Relaxed structures from a DFT study of CHOH adsorbed on Mo(321) precovered with 2.4 (Cp) per nm²

They can include metastable forms and reference structures, such as a clean host or a free molecule. Learned potentials proposed many of the starting structures, and made any amorphous part.

A slab (C21H22Mo99O), relaxed in rev-vdW-DF2 with the first 45 atoms held:
143
Lattice="13.6343 0 0 -5.9991 12.2436 0 0 0 25" pbc="T T F"
Mo 0 0 6
Mo 2.363 1.36 6
Mo 4.727 2.721 6
Mo 7.09 4.081 6
Mo 9.453 5.442 6
Mo -1.818 6.802 6
Mo 0.545 8.162 6
Mo 2.909 9.523 6
Mo 5.272 10.883 6
Mo 9.271 0.291 6.841
Mo 11.635 1.652 6.841
Mo 0.364 3.012 6.841
Mo 2.727 4.373 6.841
Mo 5.09 5.733 6.841
Mo 7.453 7.093 6.841
Mo -3.818 8.454 6.841
Mo -1.454 9.814 6.841
Mo 0.909 11.175 6.841
Mo 4.908 0.583 7.683
Mo 7.272 1.943 7.683
Mo 9.635 3.304 7.683
Mo -1.636 4.664 7.683
Mo 0.727 6.025 7.683
Mo 3.09 7.385 7.683
Mo 5.454 8.745 7.683
Mo 7.817 10.106 7.683
Mo -3.454 11.466 7.683
Mo 0.545 0.875 8.525
Mo 2.909 2.235 8.525
Mo 5.272 3.595 8.525
Mo 7.635 4.956 8.525
Mo 9.998 6.316 8.525
Mo -1.272 7.677 8.525
Mo 1.091 9.037 8.525
Mo 3.454 10.397 8.525
Mo 5.817 11.758 8.525
Mo 9.817 1.166 9.366
Mo 12.18 2.526 9.366
Mo 0.909 3.887 9.366
Mo 3.272 5.247 9.366
Mo 5.636 6.608 9.366
Mo 7.999 7.968 9.366
Mo -3.272 9.328 9.366
Mo -0.909 10.689 9.366
Mo 1.454 12.049 9.366
Mo 3.093 0.118 10.221
Mo 5.457 1.47 10.232
Mo 7.822 2.841 10.226
Mo 10.181 4.195 10.236
Mo -1.091 5.549 10.2
Mo 1.26 6.907 10.213
Mo 3.636 8.281 10.204
Mo 5.996 9.646 10.213
Mo -5.266 10.998 10.221
Mo 3.483 3.128 11.036
Mo 12.388 0.431 11.057
Mo 1.124 1.784 11.061
Mo 5.85 4.491 11.075
Mo 8.193 5.86 11.088
Mo -3.051 7.211 11.074
Mo -0.716 8.583 11.077
Mo 1.663 9.944 11.068
Mo 4.031 11.311 11.066
Mo 7.976 0.682 11.918
Mo 10.356 2.064 11.897
Mo -0.932 3.428 11.917
Mo 1.485 4.762 11.851
Mo 3.829 6.131 11.855
Mo 6.17 7.504 11.871
Mo 8.544 8.865 11.884
Mo -2.749 10.219 11.925
Mo -0.368 11.575 11.905
Mo 6.015 2.334 12.738
Mo 1.892 7.772 12.724
Mo -4.735 11.881 12.746
Mo 3.688 0.98 12.782
Mo 8.396 3.678 12.801
Mo 10.716 5.05 12.773
Mo -0.485 6.386 12.829
Mo 4.205 9.158 12.773
Mo 6.593 10.5 12.755
Mo 1.604 2.63 13.448
Mo 8.685 6.723 13.448
Mo 4.537 12.171 13.442
Mo 12.873 1.267 13.451
Mo 3.981 4.036 13.524
Mo -2.601 8.084 13.507
Mo -0.181 9.402 13.479
Mo 2.155 10.742 13.457
Mo 6.315 5.337 13.575
Mo 8.544 1.494 14.221
Mo 6.725 8.373 14.201
Mo -2.225 11.086 14.223
Mo -0.257 4.244 14.251
Mo 2.057 5.556 14.316
Mo 4.359 7.057 14.281
Mo 6.173 0.072 14.479
Mo 10.921 2.846 14.52
Mo -4.605 9.706 14.459
C -0.786 7.448 14.662
H -2.288 6.331 15.274
H -0.017 7.971 15.292
C 5.136 4.444 15.595
O -1.927 7.211 15.561
C 3.648 4.5 15.802
H 5.663 3.542 15.889
C 5.681 5.757 15.973
H 7.458 11.691 16.112
C 3.346 5.911 16.217
H 7.119 2.451 16.343
H 3.175 3.67 16.337
C -1.542 3.766 16.303
H 6.715 5.897 16.297
C 8.161 10.879 16.277
C 7.596 0.247 16.418
C 6.773 1.419 16.37
H -0.432 1.809 16.444
C 12.252 2.339 16.447
H -0.707 4.5 16.413
C 4.612 6.611 16.43
C 7.811 9.496 16.431
C -4.052 10.991 16.373
H -3.514 11.943 16.39
H 8.686 0.205 16.464
C 5.411 1.006 16.488
H 4.545 1.662 16.503
C 10.695 4.068 16.509
H 10.245 5.054 16.553
C 9.029 8.762 16.639
H 6.791 9.12 16.597
C -3.52 9.676 16.607
C 0.743 11.355 16.561
C -0.607 11.824 16.631
C 10.973 1.781 16.694
C 10.015 2.841 16.738
H 1.076 10.327 16.675
H 10.776 0.723 16.849
H 2.478 6.157 16.844
H 9.113 7.692 16.806
H -2.482 9.393 16.762
H -1.459 11.225 16.934
H 8.975 2.747 17.029
H 4.736 7.476 17.081

A slab (C21H22Mo99O), relaxed in rev-vdW-DF2 with the first 45 atoms held:
143
Lattice="13.6343 0 0 -5.9991 12.2436 0 0 0 25" pbc="T T F"
Mo 0 0 6
Mo 2.363 1.36 6
Mo 4.727 2.721 6
Mo 7.09 4.081 6
Mo 9.453 5.442 6
Mo -1.818 6.802 6
Mo 0.545 8.162 6
Mo 2.909 9.523 6
Mo 5.272 10.883 6
Mo 9.271 0.291 6.841
Mo 11.635 1.652 6.841
Mo 0.364 3.012 6.841
Mo 2.727 4.373 6.841
Mo 5.09 5.733 6.841
Mo 7.453 7.093 6.841
Mo -3.818 8.454 6.841
Mo -1.454 9.814 6.841
Mo 0.909 11.175 6.841
Mo 4.908 0.583 7.683
Mo 7.272 1.943 7.683
Mo 9.635 3.304 7.683
Mo -1.636 4.664 7.683
Mo 0.727 6.025 7.683
Mo 3.09 7.385 7.683
Mo 5.454 8.745 7.683
Mo 7.817 10.106 7.683
Mo -3.454 11.466 7.683
Mo 0.545 0.875 8.525
Mo 2.909 2.235 8.525
Mo 5.272 3.595 8.525
Mo 7.635 4.956 8.525
Mo 9.998 6.316 8.525
Mo -1.272 7.677 8.525
Mo 1.091 9.037 8.525
Mo 3.454 10.397 8.525
Mo 5.817 11.758 8.525
Mo 9.817 1.166 9.366
Mo 12.18 2.526 9.366
Mo 0.909 3.887 9.366
Mo 3.272 5.247 9.366
Mo 5.636 6.608 9.366
Mo 7.999 7.968 9.366
Mo -3.272 9.328 9.366
Mo -0.909 10.689 9.366
Mo 1.454 12.049 9.366
Mo 3.092 0.11 10.225
Mo 5.449 1.475 10.216
Mo 7.815 2.842 10.202
Mo 10.178 4.205 10.223
Mo -1.088 5.557 10.225
Mo 1.261 6.903 10.235
Mo 3.636 8.274 10.207
Mo 5.998 9.643 10.212
Mo -5.269 10.998 10.23
Mo 3.469 3.13 11.04
Mo 1.648 9.931 11.044
Mo 12.372 0.42 11.072
Mo 1.125 1.781 11.069
Mo 5.84 4.492 11.061
Mo 8.199 5.86 11.082
Mo -3.059 7.218 11.072
Mo -0.701 8.584 11.064
Mo 4.025 11.301 11.064
Mo 7.997 0.693 11.859
Mo 10.34 2.06 11.867
Mo -0.916 3.425 11.887
Mo 1.448 4.757 11.934
Mo 3.826 6.109 11.869
Mo 6.182 7.503 11.883
Mo 8.546 8.865 11.877
Mo -2.733 10.214 11.925
Mo -0.357 11.578 11.867
Mo 6.011 2.335 12.733
Mo 4.203 9.143 12.741
Mo 3.675 0.965 12.772
Mo 8.347 3.713 12.78
Mo 10.774 5.048 12.787
Mo -0.511 6.388 12.825
Mo 1.886 7.828 12.751
Mo 6.577 10.495 12.774
Mo -4.726 11.868 12.755
Mo 12.878 1.283 13.428
Mo 1.629 2.616 13.458
Mo 3.999 3.985 13.539
Mo 8.708 6.73 13.451
Mo -2.628 8.051 13.451
Mo -0.221 9.414 13.526
Mo 2.163 10.866 13.509
Mo 6.318 5.311 13.578
Mo 4.5 12.137 13.561
Mo 10.864 2.91 14.205
Mo 6.745 8.362 14.219
Mo -2.119 11.069 14.241
Mo 6.219 0.133 14.316
Mo 8.521 1.607 14.286
Mo 2.067 5.687 14.34
Mo 4.413 7.055 14.263
Mo -0.419 4.051 14.529
C 0.686 7.452 14.498
Mo -4.602 9.684 14.465
H -0.043 6.556 14.742
C 5.119 4.42 15.585
O 0.424 8.435 15.569
C 3.304 11.185 15.586
C 3.64 4.617 15.831
C 1.823 11.276 15.795
C 9.866 0.256 15.939
H 5.584 3.478 15.887
C 5.785 5.691 15.917
H 3.824 10.265 15.865
H -0.433 8.209 15.993
H 1.077 0.006 16.119
C 7.539 0.433 16.234
H 6.837 5.744 16.21
C 3.486 6.059 16.24
H 10.9 0.377 16.271
H 1.325 10.428 16.271
C -3.487 10.522 16.294
C -4.767 11.187 16.28
C 8.812 1.122 16.423
C -1.777 3.781 16.418
H 3.158 3.841 16.436
C 4.813 6.644 16.402
H -2.506 11.037 16.436
H 12.581 1.643 16.485
C -0.825 2.707 16.464
H 10.764 3.694 16.513
C 7.862 10.207 16.49
H 6.79 10.397 16.531
C 0.478 3.272 16.566
C -1.05 5.015 16.554
H -1.51 5.997 16.625
C -3.726 9.123 16.555
H 1.402 2.704 16.659
C 0.34 4.699 16.657
H -2.968 8.359 16.711
C 8.498 8.934 16.66
H 6.683 0.682 16.876
H 1.122 5.397 16.938
H 2.701 6.423 16.907
H 8 7.998 16.912
H 8.959 1.972 17.091
H 5.036 7.476 17.072
